DFT results

Formula & Space group & System & Method & Cell volume per atom [A^3/atom] \\
\hline
SnGe2Br6 & C2/m & - & LDA & 28.8 \\
CNVW & P3m1, No. 156 & +1.6% uniaxial strain along [1-100] & r2SCAN & 9.8 \\